| formula | system | functional | remark | result |
|---|---|---|---|---|
| Ru(0001), with a quarter layer of O in hcp hollows (2×2) | reaction RuO4 → RuO3* + O*, 1.01 nm² cell | optB88-vdW//r2SCAN+rVV10 | r2SCAN+rVV10 missed its lab check on barriers; a lower, reacted state exists; its electronic state is in doubt | reaction barrier from the adsorbed state 0.32 eV |
| otherwise Cl-covered Si(001)-2×1 | reaction GaCl3(g) → GaCl2* + Cl* (dissociative adsorption) at the two atoms of one dimer (bare Si and bare Si), 2.36 nm² cell | r2SCAN+rVV10 | this method missed its lab check on barriers; the saddle may be that of another motion | energy barrier measured from the adsorbed state 0.51 eV; apparent barrier referenced to separated reactants -0.59 eV; backward reaction barrier 1.85 eV |
| non-crystalline HfO₂ with 6.7 surface OH groups per square nanometer | reaction C6H11O* + H2O → C6H12O + OH* at a full inhibitor layer of 3-hexyne (bound by hexyne + H* → C6H11*; 2.5 per nm²), lateral cell area: 1.19 nm² | ωB97M-V//r2SCAN+rVV10 | r2SCAN+rVV10 missed its lab check on layers' densities and losses; one patch of a glass that a learned potential made | reaction barrier from the adsorbed state 0.96 eV; transition-state energy referenced to the reactants at infinite separation -0.06 eV; energy change of reaction from isolated reactants to adsorbed products -0.22 eV; ΔE_rxn (separated reactants → separated products) 0.55 eV; byproduct desorption energy, E_des 0.77 eV |
| H-covered Si(001)-2×1, with its top layer of Ge | reaction H* + H* → H2(g) (recombinative desorption) with one atom from each of two neighbouring top atoms that aren't dimerised (GeH-H and GeH-H), 2.36 nm² slab cell | r2SCAN+rVV10 | this method missed its lab check on barriers; a lower path may exist | E_act 2.23 eV; reverse barrier from the adsorbed products 2.32 eV |
| noncrystalline SiO₂ surface with 4.1 OH per 100 Å² | etch step (*O)2SiCl2 + HCl(g) → (*O)SiCl3 + *OH (HCl breaking the Si-O back bond; once the site has reacted with 1 HCl), fourfold-coordinated Si, initially 1.60/1.61 Å from its O neighbors and 2.03/2.04 Å from its Cl neighbors, 1.61 Å bond dissociates, 1.45 nm² simulation cell | r2SCAN+rVV10 | this method missed its lab check on barriers; one patch of a glass that a learned potential made; one site of one small amorphous model; the surface is metastable, as it has a lower form | activation energy Ea with respect to the adsorbed reactant state 1.39 eV; ΔE‡ measured from the separated reactants 0.99 eV; ΔE‡_rev 1.12 eV |
| amorphous Ta2O5 with 4.7 OH per nm² | reaction O-[C3H9Si]* + Ru(EtCp)2 → O-Ru(EtCp)* + [C3H9Si]EtCp (Ru(EtCp)2 = bis(ethylcyclopentadienyl)ruthenium) at a full inhibitor layer of (dimethylamino)trimethylsilane (bound by SiMe3(NMe2) + H* → SiC3H9* + C2H7N; 3.9 per nm²), less one molecule per cell,, 1.27 nm² cell | optB88-vdW//r2SCAN+rVV10 | not checked against measurements; a higher saddle may lie on the way; crowded by its periodic images; from a constrained structure, not a true saddle; one patch of a glass that a learned potential made; the slab has a lower form | reaction barrier from the adsorbed state 3.08 eV |
| otherwise bare GaN(101̄0) surface under −3.0% biaxial strain | reaction H* + H* → H2(g) (recombinative desorption) at two bonded surface atoms (Ga-H and N-H), 1.24 nm² slab cell | ωB97M-V//r2SCAN+rVV10 | r2SCAN+rVV10 missed its lab check on barriers | E_act 2.79 eV; reverse barrier from the adsorbed products 0.87 eV |
| bare Pt(111) | reaction aniline → NHPh* + H* (by N-H scission), 1.07 nm² cell | r2SCAN+rVV10 | this method missed its lab check on barriers; its electronic state is in doubt | reaction barrier from the adsorbed state 1.08 eV; transition-state energy referenced to the reactants at infinite separation -1.59 eV |
| hydroxylated monoclinic ZrO₂ (1̄11) surface with a bridging OH density of 4.5 nm⁻² | reaction C4H9S* + H* → BuSH at a full inhibitor layer of butanethiol (bound by BuSH + OH* → C4H9S* + H2O; 3.0 per nm²), lateral cell area: 1.33 nm² | optB88-vdW//r2SCAN+rVV10 | r2SCAN+rVV10 missed its lab check on layers' densities and losses | ΔE‡ 0.86 eV; reaction energy excluding product desorption 0.81 eV; energy change of reaction, with the gaseous product released from the surface 1.96 eV; byproduct desorption energy, E_des 1.15 eV |
| hydroxyl-covered α-Al₂O₃(0001) surface bearing 15.3 bridging OH groups nm⁻² | reaction O-SiMe2(NMe2)* + H2O → O-SiMe2(OH)* + HNMe2 (co-reactant's ligand exchange; following O-H* + SiMe2(NMe2)2 → O-SiMe2(NMe2)* + HNMe2; the grafted Si is bonded to one O of the surface), 1.37 nm² slab cell | rev-vdW-DF2//r2SCAN+rVV10 | r2SCAN+rVV10 missed its lab check on barriers | energy barrier measured from the adsorbed state 1.64 eV; apparent barrier referenced to separated reactants 1.02 eV; reverse barrier from the adsorbed products 1.86 eV |
| Ge(111)-H surface | reaction BCl3(g) + H* → BCl2* + HCl(g) (exchange with a surface group; the two bonds swap partners) at a surface Ge atom, 1.25 nm² slab cell | RPBE//r2SCAN+rVV10 | not checked against measurements | energy barrier measured from the adsorbed state 1.50 eV; apparent barrier referenced to separated reactants 1.95 eV; reverse barrier from the adsorbed products 1.03 eV; overall kinetic barrier for reaction and desorption (largest cumulative climb between any state and a later one) 1.95 eV |
| Mo (110), bare | reaction C4H7O* → C3H7* + CO* at a full inhibitor layer of butanoic acid (bound by nPrCOOH → C4H7O* + O* + ½ H2; 3.9 per nm²), lateral cell area: 1.54 nm² | r2SCAN+rVV10 | this method missed its lab check on layers' densities and losses | ΔE‡ 1.42 eV |